DFT results

Calculations on zircon-type LuVO4 in I41/amd with PBEsol+DMFT yield a largest lasting moment of a d shell in the paramagnet of 0.000 μB and a largest instantaneous moment of a d shell of 1.475 μB.

With PBEsol+DMFT, we obtain for tetragonal VTaO$_4$ in I$\bar{4}$m2 a largest lasting moment of a d shell in the paramagnet of 1.943 μB and a largest instantaneous moment of a d shell of 2.156 μB.

Calculations on substitutional lithium on the zinc site (Li$_{\mathrm{Zn}}$) in tetragonal Ti$_2$Ir$_2$Co$_2$ZnIn in P$\bar{4}$m2 (site fraction 1/4) with PBEsol+DMFT yield a largest lasting moment of a d shell in the paramagnet of 0.455 μB and a largest instantaneous moment of a d shell of 1.561 μB.

With PBEsol+DMFT, we obtain for tetragonal CrPt$_{12}$Sn$_3$ in P4/mmm a largest lasting moment of a d shell in the paramagnet of 3.685 μB and a largest instantaneous moment of a d shell of 3.884 μB.

Calculations on a neutral lithium interstitial (Li$_{\mathrm{i}}$) in rhombohedral Ba$_4$NiO$_6$ in R$\bar{3}$c (44 atoms/cell) with PBEsol+DMFT yield a largest lasting moment of a d shell in the paramagnet of 1.011 μB and a largest instantaneous moment of a d shell of 1.362 μB.

Calculations on tetragonal Mn$_3$Co$_4$Al in I4/mmm with PBEsol+DMFT yield a largest lasting moment of a d shell in the paramagnet of 3.248 μB and a largest instantaneous moment of a d shell of 3.467 μB.

Calculations on rhombohedral ScMoO$_2$ in R$\bar{3}$m with PBEsol+DMFT yield a largest lasting moment of a d shell in the paramagnet of 0.496 μB, a largest instantaneous moment of a d shell of 1.999 μB and a mass enhancement of the quasiparticles of 1.450.

With PBEsol+DMFT, we obtain for O substituting for N in VNCl4 in P-1 (1 in 6) a largest lasting moment of a d shell in the paramagnet of 1.096 μB and a largest instantaneous moment of a d shell of 1.723 μB.

Calculations on substitutional iron on the chromium site (Fe$_{\mathrm{Cr}}$) in β-dichromium nitride in P$\bar{3}$1m (doped with 5.56% iron) with PBEsol+DMFT yield a largest lasting moment of a d shell in the paramagnet of 1.068 μB and a largest instantaneous moment of a d shell of 2.125 μB.

With PBEsol+DMFT, we obtain for tetragonal TiCo$_2$Pt in P4/mmm a largest lasting moment of a d shell in the paramagnet of 0.338 μB and a largest instantaneous moment of a d shell of 1.595 μB.

Calculations on rhombohedral bismuth ferrite in R3c with PBEsol+DMFT yield a largest lasting moment of a d shell in the paramagnet of 4.684 μB and a largest instantaneous moment of a d shell of 4.713 μB.

With PBEsol+DMFT, we obtain for a neutral C-on-Mo antisite in Ta2MoSi2C5 in P3m1 (40-atom cell) a largest lasting moment of a d shell in the paramagnet of 0.191 μB and a largest instantaneous moment of a d shell of 1.753 μB.

With PBEsol+DMFT, we obtain for TiCuAl2 in P4/mmm a largest lasting moment of a d shell in the paramagnet of 0.230 μB, a largest instantaneous moment of a d shell of 1.639 μB and a mass enhancement of the quasiparticles of 1.170.

Calculations on a neutral Zr vacancy (next to 12 Cr and 4 Zr) in Zr3Cr8Al in P3m1 (36-atom cell) with PBEsol+DMFT yield a largest lasting moment of a d shell in the paramagnet of 0.422 μB and a largest instantaneous moment of a d shell of 2.113 μB.

With PBEsol+DMFT, we obtain for substitutional cadmium on the molybdenum site (Cd$_{\mathrm{Mo}}$) in β-molybdenum diboride (site fraction 1/8) a largest lasting moment of a d shell in the paramagnet of 0.126 μB and a largest instantaneous moment of a d shell of 1.727 μB.

Calculations on HfFeIrGa in F-43m with PBEsol+DMFT yield a largest lasting moment of a d shell in the paramagnet of 0.181 μB, a largest instantaneous moment of a d shell of 1.675 μB and a mass enhancement of the quasiparticles of 1.417.

Calculations on trigonal LiRhSe$_2$ in P$\bar{3}$m1 with PBEsol+DMFT yield a largest lasting moment of a d shell in the paramagnet of 0.039 μB and a largest instantaneous moment of a d shell of 1.167 μB.

With PBEsol+DMFT, we obtain for the (001) surface of Rh8Sn in I4/mmm (3.8 Å film) a largest lasting moment of a d shell in the paramagnet of 0.305 μB, a largest instantaneous moment of a d shell of 1.319 μB and a mass enhancement of the quasiparticles of 1.368.

With PBEsol+DMFT, we obtain for substitutional nickel on the iron site (Ni$_{\mathrm{Fe}}$) in monoclinic FeSO$_4$F in C2/c (site fraction 1/4) (remark: not the ground state) a largest lasting moment of a d shell in the paramagnet of 4.734 μB and a largest instantaneous moment of a d shell of 4.759 μB.

With PBEsol+DMFT, we obtain for tetragonal FeNiAu$_2$ in P4mm a largest lasting moment of a d shell in the paramagnet of 2.539 μB and a largest instantaneous moment of a d shell of 2.743 μB.

Calculations on substitutional cobalt on the ruthenium site (Co$_{\mathrm{Ru}}$) in cubic Mo$_3$Ru in Pm$\bar{3}$n (doped with 25% cobalt) with PBEsol+DMFT yield a largest lasting moment of a d shell in the paramagnet of 0.499 μB and a largest instantaneous moment of a d shell of 1.770 μB.

With PBEsol+DMFT, we obtain for substitutional cobalt on the platinum site (Co$_{\mathrm{Pt}}$) (next to 6 Ag and 6 Pt) in trigonal Pt$_7$Ag$_2$ in P$\bar{3}$1m (site fraction 1/21) a largest lasting moment of a d shell in the paramagnet of 1.942 μB and a largest instantaneous moment of a d shell of 2.065 μB.

With PBEsol+DMFT, we obtain for a (010) film of Ti4Fe2As3 (about 11 Å thick ({10-10} on the underlying hexagonal axes), with Zr for the outermost Ti) a largest lasting moment of a d shell in the paramagnet of 1.557 μB, a largest instantaneous moment of a d shell of 2.210 μB and a mass enhancement of the quasiparticles of 2.110.

Calculations on tetragonal HoRu2Si2 (100) in I4/mmm, #139 (film 4.1 angstroms in thickness) with PBEsol+DMFT yield a largest lasting moment of a d shell in the paramagnet of 0.138 μB, a largest instantaneous moment of a d shell of 1.448 μB and a mass enhancement of the quasiparticles of 1.140.